DFT results

Cs$_2$PtHgBr$_6$ [I4/mmm, No. 139], (100) surface plane, slab thickness = 11.7 Å
functional: DFT-PBEsol
EA: 4.64 eV

WCo$_2$Ni [P4/mmm, No. 123]
functional: vdW-DF3-opt2
electronic density of states near the Fermi level (within about 0.4 eV): 0.821 states/eV per atom

rock-salt InN [Fm-3m], neutral F interstitial, 32-atom cell, from the pure elements
functional: SevenNet-l3i5 (machine-learned potential)
defect formation energy: 0.25 eV

TaPd$_2$Au [Fmmm, No. 69]
functional: BEEF-vdW
electronic density of states near the Fermi level (within about 0.4 eV): 0.635 states/eV per atom